Calculated properties

compound & symmetry & method & result \\
\hline
AsFeO6V & P42nm, tetragonal & r2SCAN+U & mean Bader effective charge QB of Fe 1.98 e; mean Bader effective charge QB of V 2.25 e; mean Bader effective charge QB of As 2.90 e; mean Bader effective charge QB of O -1.19 e \\
CrGdO6V & Cc, monoclinic & r2SCAN+U & mean Bader effective charge QB of Gd 2.29 e; mean Bader effective charge QB of Cr 2.08 e; mean Bader effective charge QB of V 2.39 e; mean Bader effective charge QB of O -1.13 e \\
Bi2RhS4 & C2/m & r²SCAN & mean Bader effective charge QB of Bi 1.27 e; mean Bader effective charge QB of Rh 0.53 e; mean Bader effective charge QB of S -0.77 e \\
CuNiTe3 & Cmc21, orthorhombic & r²SCAN & mean Bader effective charge QB of Cu 0.24 e; mean Bader effective charge QB of Ni 0.17 e; mean Bader effective charge QB of Te -0.13 e \\
CeCuPbSe4 & P21/m, monoclinic & r²SCAN & mean Bader effective charge QB of Pb 1.05 e; mean Bader effective charge QB of Ce 1.82 e; mean Bader effective charge QB of Cu 0.38 e; mean Bader effective charge QB of Se -0.81 e \\
Ba2CuPd2 & C2/c, monoclinic & r²SCAN & mean Bader effective charge QB of Ba 1.14 e; mean Bader effective charge QB of Pd -0.94 e; mean Bader effective charge QB of Cu -0.40 e \\
Zr2TiN2 & C2/m & r²SCAN & mean Bader effective charge QB of Zr 1.55 e; mean Bader effective charge QB of Ti 0.83 e; mean Bader effective charge QB of N -1.96 e \\
NSn3Zr5 & P63/mcm, hexagonal & r²SCAN & mean Bader effective charge QB of Zr 1.32 e; mean Bader effective charge QB of Sn -1.58 e; mean Bader effective charge QB of N -1.84 e \\